| formula | system | method | remark | quadrupole coupling C_Q of ²H [MHz] | field-gradient asymmetry η |
|---|---|---|---|---|---|
| amorphous form of InGaZnO₄ | H atom (of a hydroxyl; nearest O at 0.963 and 2.53 Å; its O has In at 2.12 Å (which has 6 O), In at 2.12 Å (6 O)) at an O vacancy holding two H (charge +2; as one H on metal and a hydroxyl; the missing O was bonded to 2 Ga and 1 Zn; nearest metals Ga at 1.8 Å, Ga at 1.9 Å, Zn at 2.5 Å, Zn at 3.9 Å and Ga at 3.9 Å) | HSE06 on r²SCAN geometries | such values missed their lab check, which had only other elements; a learned potential made the glass | 0.313 | 0.06 |